Crystal  Space group  Case  Functional  Remark  Result
La2Pd3ZnSn4  C222  Ag substituting for Pd (5-fold site), 1 in 9  HSE03  -  N(E) within ~0.4 eV of EF 0.363 states/eV per atom
Ag1 In5 Mg4  -  (110) slab, with a thickness of about 9 Å  TM  doubtful  N(E) within ~0.2 eV of EF 0.502 states/eV per atom
Rh2 Sc1 Si2  I4/mmm  -  r2SCAN  -  formation enthalpy -1.09 eV atom⁻¹
Al1 Ir1 V6  Pm-3  ruthenium substituting for iridium, sublattice concentration 1/4  PBEsol  -  N(E) within ~0.4 eV of EF 0.938 states/eV per atom
Al4 Cu3  R3m  (11-20) slab, 5.5 Å slab  HSE06  doubtful: the cells may differ in a second way, such as a distortion that only some of them made, so their differences needn't come from the stated change  work function 4.19 eV
Al3 As6 B1 Ga2  Cm  zinc substituting for aluminum (site 3 of 3), sublattice concentration 1/18  r2SCAN  -  substitution energy E_sub 1.08 eV
Zr4C2SbS  P-6m2  (11-20) surface, 6.8 Å film  vdW-DF2  -  work function 3.50 eV
Ba1 Cu1 La2  P-3m1  -  PBEsol  -  V/N 35.9 Å^3/atom
MgWRh6  P4/mmm  V substituting for W, 1 in 4  PBEsol  -  substitution energy E_sub -0.10 eV
Cu1 Rb2 Se4 Ta1  P-1  zinc substituting for copper, sublattice concentration 1/4  r2SCAN+rVV10  -  net spin magnetization integrated over the cell 1 μ_B; largest on-site spin moment 0.224 μ_B
BaVSn2F8  P-1  (010) surface, 5.5 Å film  HSE06  -  electron affinity (EA) 1.86 eV
In1 Pb1 Ru1  Imma  -  HSE06  -  N(E) within ~0.4 eV of EF 0.553 states/eV per atom; max. Γ phonon freq. (computed cell) 215.7 cm⁻¹
N2 O6 Zn1  Pa-3  -  HSE06@PBE  -  calculated largest gap near EF 5.559 eV; calculated electronic gap between occupied and empty levels 5.559 eV
Al1 Ir2 Sb1 Ta2  I-42d  (110) slab, 8.6 Å slab  r2SCAN+D3(BJ)-ATM  -  specific surface energy 2.56 J m⁻²
Sr3Bi2  R-3c  -  r2SCAN  -  lattice parameter a 8.566 angstrom; cell length c 21.90 angstrom
SrMg4La5  P4/mmm  neutral Mg vacancy (site 1 of 2), 40-atom cell, from the pure elements  r2SCAN+SOC  doubtful: it includes the strain energy of another functional's geometry  formation enthalpy 1.32 eV